DFT results

## CO/Mo(111), 1.2 nm² of surface per periodic cell
RPBE//rev-vdW-DF2 results
remark: the surface itself rearranges
average adsorption energy per adsorbate at a coverage of 19.1 nm⁻² (negative if bound): -0.31 eV

## CoSi2 (Fm-3m, No. 225), fluorite-type structure, under a constant hydrostatic pressure of 4 GPa, in shear on (001) along [110], other stresses relaxed, stress and strain counted from the hydrostatic state
r2SCAN results
remark: the structure may change to another form before the highest stress; past the first instability in r2SCAN
minimum Co–Si distance at maximum stress among atoms that are neighbors in the unstrained crystal: 2.17 angstrom
max. Co-Si interatomic distance at max. stress (zero-strain neighbor list): 2.64 angstrom
minimum Si–Si distance at maximum stress among atoms that are neighbors in the unstrained crystal: 2.39 angstrom
maximum Si-Si distance at maximum stress among pairs that are neighbors at zero strain: 3.04 angstrom

## amorphous In-Ga-Zn oxide (In:Ga:Zn = 3:1:2), O atom (bonded to 2 In and 2 Zn; 3.47 Å from the defect) at interstitial H (charge -1; as H on metal; nearest metals Ga at 1.6 Å, In at 2.2 Å, Zn at 3.2 Å, Zn at 3.3 Å and Zn at 3.3 Å)
LAK on r2SCAN geometries results
remark: such values missed their lab check; a learned potential made the glass; usually not the lowest form at this charge
¹⁷O quadrupole coupling C_Q (eQV_zz/h): -2.19 MHz

## non-crystalline In–Ga–Zn oxide with [In]:[Ga]:[Zn] = 4:2:3, O atom (bonded to 3 In and 1 Zn at 2.05 to 2.38 Å), melt-quench model no. 4, without defects
r2SCAN results
remark: such values missed their lab check; a learned potential made the glass
¹⁷O quadrupole coupling C_Q (eQV_zz/h): 2.18 MHz
asymmetry parameter η of the electric field gradient tensor: 0.71